## wurtzite AlN co-doped with Mg (16.7% of cation sites) and Zr (16.7% of cation sites), (0001) film at -3% biaxial strain, one quasi-random Al32Mg8Zr8N48 cell
GGA-PBEsol results
remark: the same calculation in r2SCAN+rVV10 missed its lab check
kt^2: 8.0 %

## NH2/NH-terminated a-Si3N4 (4.3 NH2 nm⁻², 4.3 NH nm⁻²), surface N atom (bonded to 2 H and Si, and to Hf of the adsorbate; 0.1 Å above the adsorbate-free surface's top heavy atom) beside reacted HfI4 (split into HfI3 (on N) and I (on Si)), coverage 0.86 per nm²
HSE06 ΔSCF on r2SCAN+rVV10 geometries results
remark: its lab check passed, but had no case like this; one small patch, and a learned potential made the glass; the surface is metastable, as it has a lower form; other products may be lower
binding energy Eb of the nitrogen 1s level with respect to the vacuum level of the surface without adsorbates (calibrated to one measured line): 403.19 eV
N 1s binding energy shift relative to the substrate peak: 2.11 eV

## CuI(110), reaction Cu(CO)* + CO(g) → Cu(CO)2* at a top Cu atom (originally bonded to 3 I), 1.52 nm² cell
r2SCAN+rVV10 results
remark: not checked against measurements; a state may be metastable; includes a rearrangement of the surface
reaction energy of the ligand uptake step: -0.44 eV

## a 4-atom Cu cluster on Si(100)-(2×1), with one OH and one H on each dimer, and every OH on the same side of the row
r2SCAN+rVV10 results
remark: this method missed its lab check; reactions weren't searched for, so a lower one may exist
energy difference E(surface bonds broken) − E(lowest intact form): -0.72 eV